First-principles data

Cu3Au-type PtCu₃, neutral V_Pt, 32-atom cell, Cu-rich by r²SCAN → E_f 1.40 eV
MgPb₃S₃Se in Cm, #8, (010)-oriented surface, 4.1 Å film by r²SCAN → EA 2.72 eV